Simulation summary

| Compound | Symmetry | Case | Method | Remark | Result |
|---|---|---|---|---|---|
| PbAs2Te4 | C2/m | (101) surface | r2SCAN+rVV10 | - | surface formation energy 0.27 J/m² |
| GaSn2VO6 | R3, #146 | - | r²SCAN | the magnetic order is undecided | maximum local moment m_max 1.54 μ_B; saturation magnetization 0.20 T; energy gain of the FM state over the most stable alternative spin configuration 0.0 meV per magnetic atom |
| Ca2Zr3C2O3 | R-3m | spin-orbit: if heavy | r²SCAN | - | lowest principal resistivity ρ_min at 300 K (phonon scattering only) 15.52 micro-ohm cm; electrical resistivity anisotropy ratio (max/min) 521.20; ρph(77 K) from Ziman's formula (r2SCAN, with any SOC correction) 1.57 micro-ohm cm; temperature coefficient of the phonon-limited resistivity at 300 K (r2SCAN, with any spin-orbit correction) 0.467 % per K; electron Drude lifetime τD at T = 300 K from r2SCAN, with spin–orbit correction if any 16.2 fs; r2SCAN plasma energy including any spin-orbit correction 3.60 eV |
| Ba4Pt3Ge12Si4P4 | P-43n | - | r2SCAN+rVV10 | - | mean atomic volume 21.8 Å3/atom |